{"compound": "α-cristobalite SiO2(101) with 4.9 single silanols per nm²", "system": "band of the O-H stretch of weakly hydrogen-bonded OH bonded to Si and Zr (one mode per cell) at the reacting site after the step Zr-O-H* + HfCl4 → Zr-O-HfCl3* + HCl (earlier: ZrCl4 binds at O-H and loses Cl as HCl, then H2O replaces the grafted group's Cl with OH, releasing HCl (three times)), 1.6 nm² cell", "method": "rev-vdW-DF2", "remark": "not checked against measurements; the product may have lower forms", "IR intensity per cell with the field normal to the surface [km/mol]": 8.7}